Calculated properties

- amorphous InGaZnO_x (In/Ga/Zn molar ratio 2/1/3), O atom (bonded to 1 In, 1 Ga and 2 Zn; 2.72 Å from the defect) at an O vacancy (charge +2; the missing O was bonded to 3 In and 1 Zn; nearest metals In at 2.2 Å, Zn at 2.4 Å, In at 2.4 Å, In at 2.5 Å and Zn at 2.8 Å): LAK on r2SCAN geometries (remark: such values missed their lab check; a learned potential made the glass; the sign means little, as η is near 1) quadrupole coupling C_Q of ¹⁷O 2.76 MHz
- amorphous In-Ga oxide (In:Ga = 2:1), O atom (bonded to 2 In and 1 Ga; 3.45 Å from the defect) at an O vacancy (charge +2; the missing O was bonded to 3 In; nearest metals In at 1.8 Å, In at 2.1 Å, In at 2.5 Å, In at 3.3 Å and Ga at 3.3 Å): r²SCAN (remark: such values missed their lab check; a learned potential made the glass; includes a lasting rearrangement of the glass) quadrupole coupling C_Q of ¹⁷O 4.84 MHz, field-gradient asymmetry η 0.47